DFT results

Compound; System; Functional; Remark; Result
amorphous organosilicate dielectric (SiCOH) containing one -CH3 group per silicon atom (simulated as Si22C22O33H66); reaction Si-O + HCl → Si-Cl + H-O of one molecule with one Si-O bond, at one 1.64 Å bond picked for a low transition state, with the attacked Si bonded to O at 1.62, O at 1.64, O at 1.65 and C at 1.84 Å, and the leaving O to 2 Si at an angle of 127° to the bond; transition-state theory on r2SCAN+rVV10; "not checked against measurements; the glass is a bond-switching model; rough, as the saddle's unstable mode wasn't resolved; no tunnelling or back reaction"; "log10 of the pre-exponential factor in s⁻¹ at 25 °C, including the zero-point contribution 10.7; log10(k/s⁻¹) at 400 °C, with the molecule already next to the bond 1.6; decadic logarithm of the rate in s⁻¹, normalised per bond, with the dissolved molecules in equilibrium with 1 bar of gas at 400 °C -1.8; log10 of the pre-exponential factor in s⁻¹ at 400 °C, including the zero-point contribution 11.3; log10(k/s⁻¹) at 900 °C, with the molecule already next to the bond 5.9; decadic logarithm of the rate in s⁻¹, normalised per bond, with the dissolved molecules in equilibrium with 1 bar of gas at 900 °C 1.3"
amorphous Si52N56H16 (a model of Si-rich SiN:H at 13 at.% H concentration); reaction Si-N + NH3 → Si-NH2 + H-N of one molecule with one Si-N bond, at one 1.83 Å bond picked for a low product, with the attacked Si bonded to 3 N and 1 Si, and the leaving N to 3 Si at angles of 114° and 125° to the bond; transition-state theory on r2SCAN+rVV10; "not checked against measurements; the glass is a bond-switching model; no tunnelling or back reaction"; log10 of the pre-exponential factor in s⁻¹ at 900 °C, including the zero-point contribution 13.1
methyl-terminated OSG (SiCOH) with Me/Si ≈ 0.33 (Si30C10O55H30 cell); reaction Si-CH3 + HF → Si-F + CH4 of one molecule with one Si-CH3 bond, attack at the Si of one SiO3C1 unit, 1.84 Å bond picked for low saddle-point energy, leaving C attached to 3 H and 1 Si at 110°, 111° and 112° to this bond; transition-state theory on r2SCAN+rVV10; "not checked against measurements; the glass is a bond-switching model; no tunnelling or back reaction"; "log10 of the pre-exponential factor in s⁻¹ at 25 °C, including the zero-point contribution 13.6; log10(k/s⁻¹) at 400 °C, with the molecule already next to the bond 0.3; decadic logarithm of the rate in s⁻¹, normalised per bond, with the dissolved molecules in equilibrium with 1 bar of gas at 400 °C -3.4; log10 of the pre-exponential factor in s⁻¹ at 400 °C, including the zero-point contribution 12.6; log10(k/s⁻¹) at 900 °C, with the molecule already next to the bond 5.3; decadic logarithm of the rate in s⁻¹, normalised per bond, with the dissolved molecules in equilibrium with 1 bar of gas at 900 °C 0.5"
OSG (SiCOH) with a Si-CH2-Si to Si-O-Si ratio of 1:3 (Si32C16O48H32 cell); reaction Si-C + H2O → Si-OH + H-C of one molecule with one Si-C bond, representative scissile bond of 1.86 Å, attacked Si center bearing 3 O and 1 C, departing C bearing 2 H and 2 Si, angled 106°, 109° and 117° from that bond; transition-state theory on r2SCAN+rVV10; "not checked against measurements; the glass is a bond-switching model; no tunnelling or back reaction"; "log10 of the pre-exponential factor in s⁻¹ at 25 °C, including the zero-point contribution 14.0; log10(k/s⁻¹) at 400 °C, with the molecule already next to the bond -4.6; decadic logarithm of the rate in s⁻¹, normalised per bond, with the dissolved molecules in equilibrium with 1 bar of gas at 400 °C -8.8; log10 of the pre-exponential factor in s⁻¹ at 400 °C, including the zero-point contribution 12.7; log10(k/s⁻¹) at 900 °C, with the molecule already next to the bond 2.4; decadic logarithm of the rate in s⁻¹, normalised per bond, with the dissolved molecules in equilibrium with 1 bar of gas at 900 °C -2.7"